Calculated properties

With HSE06+BSE, we obtain for Y2Al3BN6 (space group R3) a refractive index at 589 nm with excitons of 2.500. With vdW-DF-cx, we obtain for WReSeTe₃ (space group P3m1, no. 156) a computed band gap of 0.0 eV. Calculations on Nb₃B₄ (space group Immm, no. 71) (+3.6% [100] uniaxial strain) with DFT-r2SCAN yield a longest distance from B to its first shell of neighbours of 1.896 Å and a mean transverse strain of -0.720 %. Calculations on Ti₂MoNi (space group P4/mmm, no. 123) with MACE-MPA-0 (machine-learned potential) yield an elastic constant C44 of 35.46 GPa, a Poisson's ratio (Hill average) of 0.359, a longitudinal speed of sound in a polycrystal of 5.268 km/s, a transverse speed of sound in a polycrystal of 2.467 km/s and an elastic Debye temperature of 336.5 K. With PET-MAD-S 1.6 (machine-learned potential), we obtain for Ti₂CuAl₂ (space group I4mm, no. 107) (biaxial ε_∥ = -1%, (001) plane) a volume of 15 Å³ per atom. Calculations on Ge9Si (space group I-4) with PET-OMAD-S (machine-learned potential) yield a shear modulus (Hill average) of 40.79 GPa, a Young's modulus (Hill average) of 101.6 GPa, an elastic constant C11 of 113.6 GPa, an elastic constant C12 of 39.40 GPa, an elastic constant C13 of 47.04 GPa and an elastic constant C33 of 105.8 GPa. With PET-OMat-S (machine-learned potential), we obtain for Ir₂CoAl₂ (space group I4/mmm, no. 139) a volume of 14 Å³ per atom. With DFT-HSE06, we obtain for TaRu₃ (space group I4/mmm, no. 139) a density of states within about 0.2 eV of the Fermi level of 0.734 states/eV per atom and a mean Fermi velocity of 5.907 10⁵ m/s. With HSE06+D3(BJ), we obtain for TaPt₂Se₃Te₃ (space group P3m1, no. 156) (remark: doubtful: it includes the strain energy of another functional's geometry) a formation energy of -0.4 eV per atom. Calculations on Hg₃Cu₇ (space group C2/m, no. 12) with SOGGA11 yield a density of states within about 0.2 eV of the Fermi level of 0.290 states/eV per atom. With SevenNet-0 (machine-learned potential), we obtain for CrAg₇ (space group I4/mmm, no. 139) (remark: not the ground state) a volume of 18 Å³ per atom. With DFT-r2SCAN, we obtain for lithium stannate (space group Cmc2₁, no. 36) a volume of 12 Å³ per atom. Calculations on ordered Zr₀.₃₇₅Hf₀.₆₂₅Si (space group Pm, no. 6) with PET-MAD-S 1.6 (machine-learned potential) yield a bulk modulus of 136 GPa. Calculations on ordered Si₀.₅Ge₀.₅ (space group P6̄m2, no. 187) with PET-OMat-S (machine-learned potential) yield a volume of 22 Å³ per atom. Calculations on Nb₈In (space group I4/mmm, no. 139) with DFT-r2SCAN yield a lattice constant a of 9.913 Å, a lattice constant c of 3.381 Å, a density of 8.578 g/cm³ and a mean distance to the nearest neighbour of 2.838 Å. Calculations on BaSbO3 (space group C2/m) (+0.75% uniaxial strain along [001]) with DFT-PBEsol yield an energy relative to the unstrained cell of 0.386 meV/atom and a uniaxial stress, positive in tension of 1.227 GPa. With DFT-HSE06, we obtain for Ba₂SrAl₂As₄ (space group C2/m, no. 12) (remark: doubtful: it includes the strain energy of another functional's geometry) a formation energy of -1.1 eV per atom. Calculations on NiNa₂Mn₂O₆ (space group R3, no. 146) with DFT-r2SCAN (remark: doubtful: it includes the strain energy of another functional's geometry) yield a formation energy of -1.9 eV per atom. With optB86b-vdW, we obtain for LiNbFeSn (space group F4̄3m, no. 216) (remark: without LO-TO splitting) a highest zone-center phonon frequency of 456 cm⁻¹. Calculations on ordered Al₂Te₁.₅S₁.₅ (space group Cm, no. 8) with DFT-HSE06 yield a volume of 28 Å³ per atom. With MACE-MPA-0 (machine-learned potential), we obtain for TaSeS (space group R3m, no. 160) (R3m site ordering, fraction of unlike pairs = 25%) (remark: doubtful: it includes the strain energy of another functional's geometry) an energy relative to the R3m order with 15% unlike pairs of -13.17 meV/atom. Calculations on LiZn₂AlSe₄ (space group I4̄, no. 82) with DFT-HSE06 yield an elastic constant C33 of 74.14 GPa, an elastic constant C44 of 32.33 GPa, a Poisson's ratio (Hill average) of 0.294, a longitudinal speed of sound in a polycrystal of 4.423 km/s, a transverse speed of sound in a polycrystal of 2.388 km/s and an elastic Debye temperature of 279.2 K. With DFT (LDA), we obtain for Ta₂Se₈ICl (space group P1, no. 1) (in the unit cell of Ta₂Te₈ICl) a density of states within about 0.4 eV of the Fermi level of 0.519 states/eV per atom. With DFT-r2SCAN, we obtain for Cr₃Pt₇ (space group C2/m, no. 12) a formation energy of -0.3 eV per atom. With rSCAN, we obtain for WMn2Al (space group P4/mmm) (on the lattice of WMn2In) a density of states within about 0.2 eV of the Fermi level of 0.547 states/eV per atom, a mean Fermi velocity of 3.500 10⁵ m/s, a spin polarisation near the Fermi level of 40.10 % and a largest spin moment on one atom of 3.456 μB. Calculations on ZnCdHg₄S₂Se₄ (space group Cm, no. 8) (biaxial ε_∥ = +4.5%, (100) plane) with DFT-r2SCAN yield a volume of 28 Å³ per atom. Calculations on nitrogen (space group P2₁, no. 4) (pressurized to 4 GPa) with HSE06+D3 yield a volume of 15 Å³ per atom. Calculations on LuTaSe₄ (space group P2/c, no. 13) with HSE12s yield a computed smallest direct gap of 1.221 eV. Calculations on LiYNiSn (space group F-43m) with WC yield a computed smallest direct gap of 0.937 eV. With HISS, we obtain for CrPtF₆ (space group P1̄, no. 2) (in the unit cell of CuPtF₆) (remark: doubtful) a mean electron effective mass of 1.61 electron masses. Calculations on TiBi₂Sb (space group Cmc2₁, no. 36) with BEEF-vdW yield a density of states within about 0.2 eV of the Fermi level of 0.563 states/eV per atom. With vdW-DF2, we obtain for Sr₃TaN₃ (space group Cmcm, no. 63) a volume of 21 Å³ per atom.